vdW-DF run on In5AgY3 (P31m), neutral In vacancy (V_{In}) (12-fold site), supercell size: 27 atoms, reference: pure elements (remark: doubtful: it includes the strain energy of another functional's geometry) finished: defect formation enthalpy ΔHf = 0.49 eV
HSE06 run on Cd4Mg2SSe5 (Pm) finished: calculated largest gap near EF = 2.056 eV, calculated HOMO-LUMO gap = 2.056 eV
HISS+SOC run on InNiPtHf (110) surface (F-43m), film thickness 4.5 Å finished: work function = 4.32 eV
MS1 run on Y5Ru2Au (Fmmm), neutral Ar interstitial, 32-atom cell, from the pure elements (remark: doubtful: it includes the strain energy of another functional's geometry) finished: defect formation enthalpy ΔHf = 3.96 eV